atomic hydrogen adsorbed on rhodium (211) with CO preadsorbed at 5.6 per nm², 1.07 nm² cell
functional: rev-vdW-DF2
net Bader charge on the adsorbate: -0.12 e
work function change on adsorption: 0.00 eV
highest harmonic wavenumber of the adsorbate: 1362 cm-1

the gas-phase protolysis SiH2I2 + CH3CH2OH → SiHI2OCH2CH3 + H2
functional: PBE0-D3(BJ)//ωB97X-D3(BJ)
remark: the same calculation in ωB97M-V missed its lab check on activation energies
activation enthalpy at 298 K (from separated reactants, singlet path): 98.5 kJ/mol